Calculated properties

Compound, System, Functional, Remark, Result
OH-terminated amorphous SiO2 (4.1 OH nm⁻²), "band of the Hf-N stretch of N bonded to two C and Hf (mixed with the rock of CH3 bonded to C; the higher in wavenumber of 2 such; one mode per cell) at the reacting site before the step O-H* + O-Hf(NEtMe)3* → (O)2Hf(NEtMe)2* + HNEtMe (earlier: Hf(NEtMe)4 binds at O-H and loses NEtMe as HNEtMe), 1.5 nm² cell", rev-vdW-DF2, "one small patch, and a learned potential made the glass", mean length of the bonds involved in the stretch 2.016 angstrom
OH-terminated amorphous InGaZnO4 (6.9 OH nm⁻²), "band of the antisymmetric C-H stretch of CH3 bonded to Ga (4 modes per cell) at the reacting site before the step O-GaMe2* + H2O → O-GaMe(OH)* + CH4 (earlier: GaMe3 binds at O-H and loses Me as CH4), 1.2 nm² cell", r2SCAN+rVV10, "one small patch, and a learned potential made the glass", mean length of the bonds involved in the stretch 1.093 angstrom; Cartesian force constant of the bonded pair projected onto the bond axis 30.2 eV/Å²